Computed values

trigonal Cr2Mn intermetallic (space group P-3m1, #164), (12-31) surface by r²SCAN+rVV10 -> workfunction 3.97 eV
Ni2RhIn (space group F-43m), (110) surface by DFT-r2SCAN -> workfunction 4.54 eV
tetragonal CuAuGa2Al2 intermetallic (space group P4mm, #99), (100) surface by DFT-r2SCAN -> workfunction 4.42 eV
cubic MnCu4Sn intermetallic (space group F-43m, #216), (100) surface by DFT-r2SCAN -> workfunction 4.01 eV
NbRh2Pd (space group R-3m), (02-21) surface by DFT-r2SCAN -> workfunction 4.65 eV
tetragonal Cr3Mn2 intermetallic (space group I4/mmm, #139), (112) surface by r²SCAN+rVV10 -> workfunction 4.13 eV
Th2Se3 (space group Pnma), (103) surface by DFT-r2SCAN -> workfunction 3.52 eV
ZrTiCr2Ge2 (space group P-62m), (10-12) surface by DFT-r2SCAN -> workfunction 3.50 eV
SmTc2Si2 (space group I4/mmm), (116) surface by DFT-r2SCAN -> workfunction 4.03 eV
Fe2Rh2H (space group Cmce), (110) surface by DFT-r2SCAN -> workfunction 4.51 eV
(112) tetragonal CoFe4SiB2 surface (space group I4/mcm, #140) by DFT-r2SCAN -> workfunction 4.25 eV
NiPd5P (space group P4/mmm), (113) surface by DFT-r2SCAN -> workfunction 4.87 eV
(013) orthorhombic dimanganese boride surface by DFT-r2SCAN -> workfunction 4.58 eV
TaMn (space group P4/nmm), (102) surface by DFT-r2SCAN -> workfunction 4.54 eV
(001) tetragonal Ni5SiB2 surface (space group I4/mcm, #140), no spin by DFT-r2SCAN -> workfunction 4.97 eV
hexagonal nickel zinc arsenide (Ni3ZnAs2) (space group P6/mmm, #191), (0001) surface, no spin by DFT-r2SCAN -> workfunction 4.96 eV
LuMn2Al4 (space group I4/mmm), (301) surface by DFT-r2SCAN -> workfunction 3.92 eV
hexagonal CoIr intermetallic (space group P63/mmc, #194), (20-21) surface by DFT-r2SCAN -> workfunction 5.04 eV
(211) tetragonal W4TiSiB2 surface (space group I4/mcm, #140) by DFT-r2SCAN -> workfunction 4.38 eV
hexagonal sodium titanium selenide (NaTi2Se3) (space group P63/mmc, #194), (10-10) surface by DFT-r2SCAN -> workfunction 4.06 eV
Zr2O2Te (space group I4/mmm), (102) surface by DFT-r2SCAN -> workfunction 3.31 eV
orthorhombic iron palladium phosphide (FePdP) (space group Pnma, #62), (201) surface by DFT-r2SCAN -> workfunction 4.57 eV
monoclinic Nb8Mn12Be3Zn intermetallic (space group P2/m, #10), (10-1) surface, no spin by DFT-PBEsol -> workfunction 4.33 eV
CaIrO3 (space group Pnma), (121) surface by DFT-r2SCAN -> workfunction 5.07 eV